- a-InGaZnO4 (low density, 4.75 g/cc), Ga atom (neighbours O at 1.82, 1.84 and 1.84 Å; H at 1.62 Å; nearest metal Zn at 2.71 Å; 1.62 Å from the defect) at an O vacancy holding one H (charge 0; as H on metal; the missing O was bonded to 1 In, 1 Ga and 1 Zn; nearest metals In at 1.8 Å, Zn at 2.0 Å, Ga at 2.3 Å, In at 3.7 Å and Zn at 4.1 Å): r2SCAN meta-GGA (remark: not checked against measurements; a learned potential made the glass; this method's Ga and In couplings were 30 to 70% too small in two measured radicals; the isotropic part lacks core polarization; this form is never the stable one in HSE06) A_iso(⁶⁹Ga) 573 MHz, principal ⁶⁹Ga hyperfine coupling constant of smallest magnitude 539 MHz, intermediate-magnitude principal value of the ⁶⁹Ga hyperfine tensor 540 MHz, ⁶⁹Ga hyperfine principal value (largest in magnitude) 640 MHz
- AbA BcB CaC AbA homostructure of 4 MoS2 monolayers, stacking sequence read from the bottom up, capital letters denote anions: rev-vdW-DF2 with spin-orbit coupling (remark: not checked against measurements) mean on-site electrostatic potential of layer 2 with respect to that of layer 1 (layers labeled from the bottom) -52.8 mV, mean on-site electrostatic potential of layer 3 with respect to that of layer 2 (layers labeled from the bottom) -63.1 mV, mean on-site electrostatic potential of layer 4 with respect to that of layer 3 (layers labeled from the bottom) -71.2 mV
- SiO2(101) (α-cristobalite, 4.9 single silanols/nm²), band of the antisymmetric N-C stretch of CH3 bonded to N (mixed with the rock of CH3 bonded to N; skeletal bend at Si bonded to C, two N and O; the lower in wavenumber of 2 such; one mode per cell) at the reacting site after the step O-H* + SiMe2(NMe2)2 → O-SiMe(NMe2)2* + CH4, supercell cross-section 1.6 nm²: rev-vdW-DF2 (remark: not checked against measurements; the product may have lower forms) integrated IR absorption intensity per cell, polarised along the surface normal 0.4 km/mol
- a-InZnO (In:Zn = 1:2), Zn atom (bonded to 4 O; 3.45 Å from the defect) at interstitial H (charge +1; as a hydroxyl; nearest metals Zn at 2.4 Å, Zn at 2.6 Å, Zn at 2.6 Å, In at 2.7 Å and In at 2.8 Å): r2SCAN meta-GGA (remark: such values missed their lab check; a learned potential made the glass) ⁶⁷Zn quadrupolar coupling constant C_Q 22.0 MHz, ηQ 0.62
- vacancy-compensated Y-doped ZrO2 (monoclinic, P21/c) with 18.8% Y on cation sites and 4.69% vacancies on O sites, 0 GPa, Zr26Y6O61 quasirandom supercell, single configuration: r2SCAN+rVV10 CN_eff(Y) 6.6, average bond length lav of Y 2.278 Å, CN_eff(Zr) 6.4, average bond length lav of Zr 2.131 Å, CN_eff(O) 3.3, average bond length lav of O 2.151 Å
- an O vacancy with added Cl near the interface of amorphous HfO2 on amorphous In2O3, 1.0 Å into the amorphous HfO2 from interface 1: HSE06 hybrid DFT (remark: one site in one model; shallow levels aren't counted; includes a wider rearrangement of the stack) q(EF = E_VBM), a-In2O3 3 e, most stable charge state when EF lies at the CBM of a-In2O3 1 e
- adsorbate-free W(110), surface W atom (bonded to 10 W, and to Cl of the adsorbate; level with the adsorbate-free surface's top heavy atom; one of 3 alike) beside the adsorbed product of the step SiH2Cl2 → SiH2Cl* + Cl*, adsorption density 0.88 nm⁻²: PBEsol ΔSCF on r2SCAN+rVV10 geometries (remark: its lab check passed, but had no case like this; the product may have lower forms) Fermi-referenced W 4f7/2 XPS binding energy calibrated to a single measured peak 31.27 eV, EB(W 4f7/2) − EB(substrate W 4f7/2) -0.12 eV
- COS on H-precovered Ru(0001) at one monolayer, H in fcc hollows, associative (non-dissociative) adsorption at 0.99 nm⁻²: r2SCAN+rVV10 (remark: partly dissociated, with a bond stretched by over 18%; at best metastable, as a reacted form is lower in r2SCAN+rVV10) d_min(S_ads-Ru_surf) 2.38 Å, d_min(C_ads-Ru_surf) 2.04 Å, largest-magnitude change in S-C bond length on adsorption (signed) 0.283 Å, largest-magnitude change in C-O bond length on adsorption (signed) 0.025 Å
- lithium- and phosphorus-codoped wurtzite AlN, with 8.33% and 8.33% of cation sites occupied, respectively, 0 GPa, Al40Li4P4N48 quasirandom supercell, single configuration: DFT (PBEsol) low-frequency dielectric constant for E ⊥ c, clamped cell 9.36, ε33^S (static) 12.02
- a single Co adatom on Cu(111) with Si in a quarter of its top layer: transition-state theory on RPBE with r2SCAN+rVV10's prefactor (remark: not checked against measurements; the added element's arrangement is assumed) per-path rate constant for hopping in the lowest-barrier direction at 25 °C 2200 s⁻¹, per-path rate constant for hopping in the lowest-barrier direction at 100 °C 150000 s⁻¹, per-path rate constant for hopping in the lowest-barrier direction at 250 °C 1.9e+07 s⁻¹, per-path rate constant for hopping in the lowest-barrier direction at 400 °C 2.7e+08 s⁻¹
- CH3I adsorbed on Al-terminated γ-TiAl(110): optB88-vdW//rev-vdW-DF2 (remark: the same calculation in rev-vdW-DF2 missed its lab check) binding energy to the surface (negative if bound) -0.46 eV, formation energy referenced to gas-phase CH4, HI and H2 0.17 eV
- bare (-111) surface of monoclinic ZrO2, etch step CH3Cl(g) → CH3 (on 1 O) + Cl (on 1 Zr) (CH3Cl breaking its C-Cl bond), 1.33 nm^2 surface supercell: r2SCAN+rVV10 (remark: not checked against measurements) activation energy from the adsorbed state 1.40 eV, ETS relative to the separated reactants 0.62 eV, transition-state energy relative to the final state, ETS − EFS 2.11 eV, overall activation energy, taken as the largest climb from any state to a later one 1.40 eV